HfHg in P21/m, #11, (001) surface plane, slab: large by r²SCAN => O adsorption energy (r2SCAN) -0.73 eV
Ca3Lu2Ge5 in Cmcm, (010) surface by r²SCAN => O adsorption energy (r2SCAN) -0.92 eV
Mo9Se11 in P63/m, #176, (10-10) surface plane by r²SCAN => O adsorption energy (r2SCAN) 0.35 eV, C adsorption energy (r2SCAN) 3.04 eV, r2SCAN-calculated ΔΔE_ads(C − O) 2.69 eV
FeNi4Pt4Au2 in R-3m, #166, (0001) surface plane, slab: large by r²SCAN => O adsorption energy (r2SCAN) 2.90 eV, OOH adsorption energy (r2SCAN) 4.53 eV, r²SCAN adsorption energy difference ΔE_O − ΔE_OOH -1.63 eV
Co2Zn in Cmcm, #63, (001) surface plane, slab: large by r²SCAN => O adsorption energy (r2SCAN) -0.09 eV
Td-tungsten ditelluride, (001) surface plane, slab: large by r²SCAN => O adsorption energy (r2SCAN) 2.22 eV, OOH adsorption energy (r2SCAN) 4.51 eV, r²SCAN adsorption energy difference ΔE_O − ΔE_OOH -2.30 eV
Ni3RhPt2 in Cmmm, #65, (131) surface plane by r²SCAN => O adsorption energy (r2SCAN) 0.32 eV
Sc2HgB3 in R-3m, #166, (0001) surface plane, slab: large by r²SCAN => O adsorption energy (r2SCAN) 1.61 eV
Sc2GeSe in Cmcm, #63, (010) surface plane by r²SCAN => O adsorption energy (r2SCAN) 0.08 eV
Ti4NiCd4 in I4/mmm, #139, (001) surface plane by r²SCAN => O adsorption energy (r2SCAN) 0.67 eV
Sc2Pt2SnSb in P-4m2, #115, slab: large by r²SCAN (remark: −1.83 eV on another face) => O adsorption energy (r2SCAN) -1.52 eV
PdBi2 in Pa-3, (100) surface, slab: large by r²SCAN => O adsorption energy (r2SCAN) 1.31 eV, CO adsorption energy (r2SCAN) -0.32 eV, r²SCAN adsorption energy difference ΔE_O − ΔE_CO 1.62 eV
AgS in P63/mmc, #194, (11-20) surface plane, slab: large by r²SCAN => O adsorption energy (r2SCAN) 1.42 eV, OH adsorption energy (r2SCAN) 0.83 eV, r²SCAN adsorption energy difference ΔE_O − ΔE_OH 0.59 eV
Co2Ni13 in P-1, #2, (2-10) surface plane by r²SCAN => O adsorption energy (r2SCAN) -0.22 eV
CoPt in P63/mmc, #194, (0001) surface plane, slab: large by r²SCAN => O adsorption energy (r2SCAN) 1.39 eV
Ti2Ru8AlSi5 in P4/mmm, #123, slab: large by r²SCAN => O adsorption energy (r2SCAN) -1.07 eV, r2SCAN-calculated ΔΔE_ads(C − O) 3.16 eV
Rh2FeGa in Fm-3m, #225, (110) surface plane by r²SCAN => O adsorption energy (r2SCAN) 0.12 eV
HfRu8Si7 in P4/mmm, #123 by r²SCAN => O adsorption energy (r2SCAN) -1.28 eV, r2SCAN-calculated ΔΔE_ads(C − O) 3.25 eV